DFT results

formula & symmetry & case & method & remark & result \\
\hline
MgZnO2 & Pmc21 & Cd on Mg's site, an ordered alloy, with the pure elements as reservoirs & HSE & not checked against measurements & defect formation energy with E$_F$ halfway between the VBM and CBM 3.64 eV; equilibrium charge state for a mid-gap Fermi level 0.00 e; formation energy at the VBM for charge state 0 3.64 eV \\
(V_O + 2H) defect near the interface of SiO$_2$ on the polar surfaces of GaN & - & 1.4 Å into amorphous SiO$_2$ from interface 2 (N face, (000$\bar{1}$), of GaN) & HISS & one site in one model; a metastable level in HSE06; the passivant doesn't stay bonded at the defect; the defect moves or rebonds away from this site; includes a wider rearrangement of the stack; the same calculation in HSE06 missed its lab check & trap energy E$_T$ − E$_V$ for the +3/+2 transition, with respect to the GaN valence band 1.34 eV \\
Mo(110) surface reaction step Al(CH$_3$)$_3$(s) + MoF$_5$(s) → Al(CH$_3$)$_3$F(s) + MoF$_4$(s), with (s) denoting an adsorbed surface species & - & - & harmonic transition-state theory on RPBE//rev-vdW-DF2 & only an estimate, as no saddle converged; further bonds break past the saddle & 200 °C forward rate constant per site at unit coverages, log10(k/s⁻¹) 3.9; 300 °C forward rate constant per site at unit coverages, log10(k/s⁻¹) 5.7; 400 °C forward rate constant per site at unit coverages, log10(k/s⁻¹) 7.0; lg(k$_{rev}$/s⁻¹) at 300 °C, site-normalised, unit coverages 1.2 \\
Si(100)-(2×1) with coadsorbed OH and H (one pair per dimer, all OH along one edge of the dimer row) & - & band of the antisymmetric Hf-Cl stretch of Cl bonded to Hf (one mode per cell) at the reacting site after the step O-H* + O-HfCl3* → (O)2HfCl2* + HCl (earlier: HfCl4 binds at O-H and loses Cl as HCl), cell covering 1.2 square nanometres & r2SCAN+rVV10 & the product may have lower forms & harmonic frequency ω 389 1/cm; harmonic vibrational frequency upon H-to-D isotopic substitution 388 1/cm \\
4H-SiC & - & defect pair of Si on the C site and the O interstitial, most stable geometry for each charge state & DD-r2SCAN & not checked against measurements & algebraically smallest eigenvalue of P$_{ij}$, the elastic dipole tensor, in the -2 charge state with E$_F$ at the valence-band edge (positive if the crystal expands) 31.0 eV; intermediate principal value of the force dipole tensor (elastic dipole, positive for dilation of the crystal) in the -2 charge state, E$_F$ at the valence band top 31.3 eV; largest elastic dipole eigenvalue at charge -2, Fermi energy at the valence-band maximum (positive if the lattice expands) 46.1 eV \\
transgranular (lattice) diffusion of N in fcc Cu & - & - & r²SCAN & this method missed its lab check & ΔE$_{sub}$ of N relative to the most stable N state there 0.80 eV; energy of interstitial N above the most favourable N configuration there 0.00 eV \\
adsorbed AlF layer on ZrAl$_3$(110) (D0₂₃ structure, Al-terminated) & - & 1.47 nm² of surface per periodic cell & rev-vdW-DF2 & lies above a mixture of thinner and denser layers in rev-vdW-DF2 & Φ at 2.0 adsorbates per nm² 4.86 eV; mean Bader charge per adsorbate at 2.0 per nm² -0.14 e; Φ at 4.1 adsorbates per nm² 4.32 eV; mean Bader charge per adsorbate at 4.1 per nm² -0.19 e; Φ at 6.1 adsorbates per nm² 5.14 eV; Φ at 8.2 adsorbates per nm² 4.84 eV \\
single Cr atom on unsupported pristine trigonal-prismatic (1H) monolayer MoS$_2$ at 4% equibiaxial tensile strain & - & adsorbed state, 81-atom supercell of the sheet & r2SCAN+rVV10 & the spin state depends on the k-mesh & HOMO energy referenced to vacuum at the atom-bearing face -4.72 eV; energy of the lowest unoccupied state referenced to the atom-side vacuum level -4.60 eV \\
substitutional W on the Ta site 0.6 Å below the N-terminated ε-TaN(10$\bar{1}$1) surface & - & - & rev-vdW-DF2 & this method missed its lab check on pure metals & substitutional formation energy E$_{form}$ (W supplied by solid tungsten, Ta removed to solid tantalum) 1.53 eV; E$_{seg}$ (vs. equivalent site 3.7 Å deep, negative when this site is preferred) -0.66 eV \\
Al(CH3CH(CH2)CH3)2(dmap) adsorbed on Al/Cu-terminated θ-CuAl2(101) & - & dmap: 1-dimethylamino-2-propoxide & rev-vdW-DF2 & - & minimum adsorbate–surface O–Al distance 1.90 Å; longest Al–C bond in the adsorbed species 1.99 Å; largest C-C bond length inside the adsorbate 1.55 Å; Al–O bond length in the adsorbate 1.88 Å; C–O bond length in the adsorbate 1.47 Å; Al–N bond length in the adsorbate 2.06 Å \\
amorphous In-Ga-Zn oxide (In:Ga:Zn = 1:2:1) & - & O atom (neighbours Ga at 1.86 Å (which has 4 O), Ga at 1.88 Å (4 O), Zn at 1.90 Å (3 O); 2.85 Å from the defect) at an O vacancy (charge +2; the missing O was bonded to 1 In, 1 Ga and 2 Zn; nearest metals Ga at 2.5 Å, In at 2.6 Å, Zn at 2.6 Å, Zn at 3.4 Å and Ga at 3.5 Å) & r2SCAN with a full core hole & such values missed their lab check; a learned potential made the glass & defect-induced shift of the same atom's O K-edge onset 0.04 eV; O K-edge XANES centroid shift (same atom, with defect minus without) 0.04 eV \\
W & Im$\bar{3}$m & Ni replacing W at a ⟨100⟩ dislocation of edge character, b = ⟨100⟩, line direction ⟨011⟩, slip plane (011), defect spacing of 8.9 Å along the line & GGA-PBEsol & the same calculation in r2SCAN missed its lab check & dislocation binding energy E$_b$ (E$_b$ > 0 means attraction) 2.54 eV \\